Simulation summary

At the r²SCAN level, ordered Al0.5In0.5O (space group I4mm) ([110] axis strained uniaxially by -1%) shows a lattice constant a of 3.616 Å, a lattice constant c of 9.115 Å, a density of 4.844 g/cm³, a mean distance to the nearest neighbour of 1.974 Å, a shortest distance from Al to its first shell of neighbours of 1.891 Å and a longest distance from Al to its first shell of neighbours of 1.891 Å.

At the r²SCAN level, Cs5AuI4 (space group I4/mmm) shows a lattice constant a of 5.456 Å, a lattice constant c of 38.45 Å, a density of 3.972 g/cm³ and a mean distance to the nearest neighbour of 3.800 Å.

At the PBEsol level, TiRuAl2 (space group I-4m2) shows a lattice constant a of 4.311 Å, a lattice constant c of 6.095 Å, a density of 5.949 g/cm³, a mean distance to the nearest neighbour of 2.640 Å and a mean distance from Ti to its 8 nearest neighbours of 2.640 Å.

According to r²SCAN, Ir2ZnAl (space group I4/mmm) has a lattice constant a of 4.234 Å, a lattice constant c of 5.997 Å, a density of 14.73 g/cm³, a mean distance to the nearest neighbour of 2.594 Å and a mean distance from Al to its 8 nearest neighbours of 2.594 Å.

At the HSE06 level, ordered In0.25Ga0.75P (space group Pm) shows a lattice constant a of 6.473 Å, a lattice constant b of 3.924 Å, a lattice constant c of 6.822 Å, a density of 4.292 g/cm³, a mean distance to the nearest neighbour of 2.384 Å and a β of the conventional cell of 90.01 °.

According to r²SCAN, ferroelectric LiTaO3 (under biaxial strain of +1.5% in the (0001) plane) has a lattice constant a of 5.214 Å, a lattice constant c of 13.69 Å, a density of 7.291 g/cm³, a mean distance to the nearest neighbour of 1.953 Å, a shortest distance from O to its first shell of neighbours of 1.923 Å and a longest distance from O to its first shell of neighbours of 2.297 Å. Measurements on unstrained LiTaO3 (rhombohedral perovskite, R3c) find a = 5.153, c = 13.78 Å. Measurements on unstrained LiTaO3 (trigonal, R3c) find a density of 7.454 g/cm³ (298 K, X-ray density).

According to r2SCAN+rVV10, MoO2I2 (space group C2/c) (at p = 6 GPa) has a lattice constant a of 16.16 Å, a lattice constant b of 3.816 Å, a lattice constant c of 7.337 Å, a density of 5.754 g/cm³, a mean distance to the nearest neighbour of 2.134 Å and a shortest distance from O to its first shell of neighbours of 1.736 Å.

At the r²SCAN level, Hg4Se3Te (space group R3m) (-2.4% biaxial strain in the (11-20) plane) shows a lattice constant a of 4.392 Å, a lattice constant c of 42.48 Å, a density of 8.001 g/cm³, a mean distance to the nearest neighbour of 2.674 Å, a shortest distance from Te to its first shell of neighbours of 2.773 Å and a longest distance from Te to its first shell of neighbours of 2.814 Å.

According to r²SCAN, IrNiCu4 (space group P4/mmm) has a lattice constant a of 2.600 Å, a lattice constant c of 10.51 Å, a density of 11.81 g/cm³ and a mean distance to the nearest neighbour of 2.504 Å.

At the r²SCAN level, CaMg5As4 (space group P-3m1) shows a lattice constant a of 4.304 Å, a lattice constant c of 13.86 Å, a density of 3.446 g/cm³ and a mean distance to the nearest neighbour of 2.696 Å.

At the r²SCAN level, AgAlS2 (space group R-3m) (-1% biaxial strain in the (0001) plane) shows a lattice constant a of 3.490 Å, a lattice constant c of 21.89 Å, a density of 4.293 g/cm³, a mean distance to the nearest neighbour of 2.366 Å, a shortest distance from Al to its first shell of neighbours of 2.393 Å and a longest distance from Al to its first shell of neighbours of 2.393 Å. In the lab, unstrained AgAlS2 (chalcopyrite, I-42d) shows a density of 3.94 g/cm³.

At the r²SCAN level, La2Cr2O3S2 (space group I4/mmm) (remark: not the ground state) shows a lattice constant a of 4.068 Å, a lattice constant c of 17.99 Å, a density of 5.509 g/cm³ and a mean distance to the nearest neighbour of 2.322 Å.

At the PBEsol level, ZnZrF6 (space group R-3) shows a lattice constant a of 5.678 Å, a lattice constant c of 13.95 Å, a density of 3.463 g/cm³, a mean distance to the nearest neighbour of 2.008 Å, a shortest distance from Zr to its first shell of neighbours of 2.007 Å and a longest distance from Zr to its first shell of neighbours of 2.007 Å.

At the HSE06 level, Ge4RuP4 (space group P1) (under biaxial strain of +3% in the (001) plane) shows a lattice constant a of 5.218 Å, a lattice constant b of 5.938 Å, a lattice constant c of 6.272 Å, a density of 5.071 g/cm³, a mean distance to the nearest neighbour of 2.362 Å and a shortest distance from P to its first shell of neighbours of 2.327 Å.

According to r²SCAN, ordered GaAs0.5Sb0.5 (space group P-4m2) (under biaxial strain of +2.25% in the (001) plane) has a lattice constant a of 4.273 Å, a lattice constant c of 11.54 Å, a density of 5.296 g/cm³, a mean distance to the nearest neighbour of 2.564 Å, a shortest distance from Ga to its first shell of neighbours of 2.518 Å and a longest distance from Ga to its first shell of neighbours of 2.639 Å.

According to PBEsol, Y3Ru2In (space group P4/mmm) has a lattice constant a of 3.429 Å, a lattice constant c of 10.80 Å, a density of 7.628 g/cm³ and a mean distance to the nearest neighbour of 2.957 Å.